Computed values

Compound  Space group  Functional  Remark  ΔE$_f$ [eV atom⁻¹]
MgAl$_2$Te$_4$  I422  WC  doubtful: it includes the strain energy of another functional's geometry  -0.40
RuAu3  Pm-3m  PET-OMat-S (machine-learned potential)  -  0.41
NbNiSi  I4/mmm  MS2  doubtful: it includes the strain energy of another functional's geometry  -0.63
Zr3In  Pmmm  hybrid DFT (HSE06)  -  -0.20
elpasolite Cs2LiLaCl6  Fm-3m  hybrid DFT (HSE06)  -  -2.29
MgHgTe$_2$  P3m1  WC  -  -0.48
Pd2AgSn2  P-3m1  BEEF-vdW  -  -0.34
CoIn$_2$  I4/mcm  DFT (r2SCAN)  doubtful  0.05
Ba2TiSnSe6  Fm-3m  DFT-PBEsol  -  -1.12
Cd8S6TeSe  Pm  PBEsol+D3(BJ)  doubtful: it includes the strain energy of another functional's geometry  -0.57
KNaSiF6  P312  hybrid DFT (HSE06)  -  -3.26
divanadium trisulfide  R$\bar{3}$c  DFT (r2SCAN)  -  -1.08
Mg$_2$Pd$_2$Ga  Immm  optB88-vdW  doubtful: it includes the strain energy of another functional's geometry  -0.63
AuPd$_2$In  P4/mmm  TPSS  doubtful: it includes the strain energy of another functional's geometry  -0.45
Y$_4$Au$_3$Li  P4/mmm  vdW-DF3-opt1  -  -0.66
Hf2Se3Te  Cm  HSE06+D3(BJ)  doubtful: it includes the strain energy of another functional's geometry  -1.38